## an NbOI2-type monolayer of TaOCl2, relaxed from a polar start
DFT-PBEsol results
remark: the same calculation in r2SCAN+rVV10 missed its lab check; it has no polar well
polar metal displacement d$_{M}$ along the metal–oxygen chain: 0.000 Å